crystal & system & method & remark & barrier out of a deeper well on the path [meV per 5-atom cell] \\
\hline
an α-In2Se3-type monolayer of Ga2S3 & at +4% biaxial strain, uniform polarization reversal at fixed lattice & DFT (r2SCAN) & not checked against measurements; rough & 29 \\
In$_2$Se$_3$ monolayer (α-In$_2$Se$_3$ type) & coherent single-domain switching under -1% biaxial strain, lattice vectors fixed & DFT (PBEsol) & not checked against measurements; rough & 57 \\